Calculated properties

- TaYN2 [Pnma], (014) facet: r²SCAN E_vac − EF 3.48 eV
- NbTh2B6C3 [P6/mmm], (11-21) facet: GGA-PBEsol E_vac − EF 3.78 eV